DFT results

Ba5MgSr2 (Pmc2_1); r2SCAN meta-GGA; nearest-neighbour bond length d(Sr–Mg) 3.73 Å; nearest-neighbour bond length d(Ba–Mg) 3.79 Å; nearest-neighbour bond length d(Ba–Sr) 4.11 Å; minimum Ba–Ba interatomic distance 4.34 Å
Eu2O11Te4 (C2/c); r2SCAN meta-GGA; nearest-neighbour bond length d(Te–O) 1.84 Å; nearest-neighbour bond length d(Eu–O) 2.33 Å